According to PBEsol ΔSCF on r2SCAN+rVV10 geometries, a surface In atom (bonded to 5 O; 1.5 Å below the adsorbate-free surface's top heavy atom) beside the adsorbed product of the step O-GaMe2* + H2O → O-GaMe(OH)* + CH4 (earlier: GaMe3 binds at O-H and loses Me as CH4) on hydroxylated bixbyite In2O3(111) surface with 3.4 bridging OH groups per nm² (coverage 0.56 × 10¹⁴ cm⁻²) (remark: its lab check passed, but had no case like this; its calibration, in a metal, may not carry over; the product may have lower forms) has an EB(In 3d5/2) (adsorbate-free surface E_vac = 0, calibrated to one experimental line) of 448.68 eV.
According to r2SCAN ΔSCF on r2SCAN+rVV10 geometries, a surface In atom (bonded to 3 P, and to O of the adsorbate; 0.3 Å below the adsorbate-free surface's top heavy atom) beside reacted RuO4 (split into O3Ru (on In and P) and O (on In and P)) on bare InP (110) substrate (coverage 0.68 × 10¹⁴ cm⁻²) (remark: its lab check passed, but had no case like this; its calibration, in a metal, may not carry over; other products may be lower) has an EB(In 3d5/2) (adsorbate-free surface E_vac = 0, calibrated to one experimental line) of 449.09 eV.
At the RPBE ΔSCF on r2SCAN+rVV10 geometries level, an In atom (in CH3In; bonded to C, and to 3 Si and 3 Co of the surface) of reacted InMe3 (split into CH3In (on Co and Si), CH3 (on Co and Si) and CH3 (on Si)) on Si-terminated bare CoSi2(111) surface (outermost trilayer Si-Co-Si) (coverage 0.91 × 10¹⁴ cm⁻²) (remark: its lab check passed, but had no case like this; its calibration, in a metal, may not carry over; other products may be lower) shows an In 3d5/2 core-level binding energy relative to EF (calibrated against one experimental peak) of 443.95 eV.
According to r2SCAN ΔSCF on r2SCAN+rVV10 geometries, an In atom (bonded to 2 C and O, and to O of the surface) of intact adsorbed InMe2(OiPr) on α-cristobalite SiO2 (101) with silanol number αOH = 4.9 nm⁻² (single silanols) (coverage 0.61 × 10¹⁴ cm⁻²) (remark: its lab check passed, but had no case like this; its calibration, in a metal, may not carry over; at best metastable, as a reacted form is lower) has an EB(In 3d5/2) (adsorbate-free surface E_vac = 0, calibrated to one experimental line) of 450.61 eV.
According to r2SCAN ΔSCF on r2SCAN+rVV10 geometries, an In atom (in C2H6In; bonded to 2 C, and to 2 N of the surface) of the adsorbed product of the step N-H* + InMe3 → N-InMe2* + CH4 on fully NH-covered TiN(111), with NH on the N sites that continue the bulk lattice (coverage 1.08 × 10¹⁴ cm⁻²) (remark: its lab check passed, but had no case like this; an idealized termination; its calibration, in a metal, may not carry over; the product may have lower forms; the hole is probably overscreened in this small cell) has an In 3d5/2 core-level binding energy relative to EF (calibrated against one experimental peak) of 444.75 eV.
According to r2SCAN ΔSCF on r2SCAN+rVV10 geometries, an In atom (in C4H10In; bonded to 2 C, and to 2 O of the surface) of the adsorbed product of the step O-H* + InEt3 → O-InEt2* + C2H6 on hydroxylated wurtzite ZnO(0001) (5.6 bridging OH/nm²) (coverage 0.92 × 10¹⁴ cm⁻²) (remark: its lab check passed, but had no case like this; the slab has an unscreened polarization field; the slab's own field lowers the top's lines by roughly 0.2 eV against the substrate's; its calibration, in a metal, may not carry over; the product may have lower forms) has an EB(In 3d5/2) (adsorbate-free surface E_vac = 0, calibrated to one experimental line) of 447.30 eV.
At the PBEsol ΔSCF on r2SCAN+rVV10 geometries level, an In atom (in C2H6In; bonded to 2 C, and to 2 S of the surface) of the adsorbed product of the step S-H* + InMe3 → S-InMe2* + CH4 on Ge(100)-(2×1) with every dimer capped by one SH and one H, the SH groups aligned on one side of the row (coverage 0.78 × 10¹⁴ cm⁻²) (remark: its lab check passed, but had no case like this; its calibration, in a metal, may not carry over; the product may have lower forms) shows an EB(In 3d5/2) (adsorbate-free surface E_vac = 0, calibrated to one experimental line) of 449.24 eV.